Ni2TiAl (Fm-3m): calculated and measured properties

### Band gap
| source | value | notes |
|---|---|---|
| measured | 0 eV | Heusler, a metal, no gap |
| vdW-DF-C09 | 0.00 eV | calculated |
| MS-B86bl | 0.00 eV | calculated |
| PBEsol+SOC | 0.00 eV | calculated |
| GAM | 0.00 eV | calculated |
| DFT-PBE | 0.00 eV | calculated |
| hybrid DFT (HSE06) | 0.00 eV | calculated |
| LDA (VWN) | 0.00 eV | calculated |
| WC | 0.00 eV | calculated |
| rVV10 | 0.00 eV | calculated |
| revTPSS | 0.00 eV | calculated |
| DFT-PBEsol | 0.00 eV | calculated |
| DFT (LDA) | 0.00 eV | calculated |
| LAK | 0.00 eV | calculated |
| AM05+SOC | 0.00 eV | calculated |

### Lattice constant a
| source | value | notes |
|---|---|---|
| measured | 5.86 Å | L2_1 |
| measured | 5.87 Å | Cu2AlMn type (L21) |
| measured | 5.85 Å | L2_1 (Heusler) |
| measured | 5.872 Å | Cu2MnAl type |
| PBE0 | 5.843 Å | calculated |
| revPBE+D3 | 5.788 Å | calculated |
| OFR2 | 5.832 Å | calculated |
| BEEF-vdW | 5.916 Å | calculated |
| optB88-vdW | 5.885 Å | calculated |
| hybrid DFT (HSE06) | 5.845 Å | calculated |
| BLYP | 5.964 Å | calculated |
| PBE+D3 | 5.823 Å | calculated |
| DFT-PBE | 5.898 Å | calculated |
| vdW-DF-cx | 5.841 Å | calculated |
| r2SCAN+D3 | 5.814 Å | calculated |
| DFT (LDA) | 5.768 Å | calculated |
| DFT (r2SCAN) | 5.847 Å | calculated |
| DFT-PBEsol | 5.827 Å | calculated |

### Density
| source | value | notes |
|---|---|---|
| measured | 6.38 g/cm³ | DO3 |
| DFT-PBEsol | 6.454 g/cm³ | calculated |
| DFT (LDA) | 6.638 g/cm³ | calculated |
| DFT (r2SCAN) | 6.39 g/cm³ | calculated |
| DFT-PBE | 6.22 g/cm³ | calculated |